Simulation summary

Na on Mg's site next to interstitial H in MgO (Fm-3m) (charge -1, spin 1/2, about C3v symmetry, nucleus: Mg with 6 O at 2.05 to 2.14 Å, 3.45 Å from the atom with the most spin, mean of 6 alike) was studied in HSE (remark: this charge is never the stable one; the isotropic part lacks core polarization), where its isotropic hyperfine constant a(²⁵Mg) equals -0.33 MHz and its anisotropic ²⁵Mg hyperfine coupling constant b (A∥ = a + 2b) equals -0.13 MHz.